Simulation summary

cubic intermetallic Li2NaPb (space group Fm-3m) by MACE-MPA-0 (machine-learned potential) → lowest optical phonon frequency at Γ (imaginary shown as negative) 124.8 cm^-1